At the RPBE+D4 level, B substituting for Si at the coincidence interface of Pnma NiSi(010) with two sheets of graphene (one solute atom per 1.13 nm², matched at 4:21 surface cells, rotated by 12.6°, graphene strained by 2.4% and 1%) (remark: not checked against measurements; an idealized interface, with no sites tried inside the graphene) shows an E_seg,min (from a substitutional site in bulk NiSi, negative if bound) of -0.51 eV. According to DFT-r2SCAN, Si-site Al at the (111) twin boundary in NiSi (MnP structure type) (substituting for Si 1.6 Å from the boundary plane, one solute atom per 1.14 nm²) (remark: not checked against measurements) has a bulk-to-segregation-site energy difference for the solute, substitutional in bulk NiSi as reference (negative = exothermic segregation) of 0.22 eV.